Calculated properties

When anti-site disordering in zirconium trialuminide (Al3Zr) (Pm-3m, no. 221) (long-range atomic order 0.74, ordered limit 1, random limit 0) is calculated with DFT (PBEsol), the typical nearest-neighbor distance d(Zr–Zr) is 3.01 Å, the typical interatomic distance from zirconium to the closest aluminum atom is 2.84 Å and the typical nearest-neighbor distance d(Al–Al) is 2.84 Å.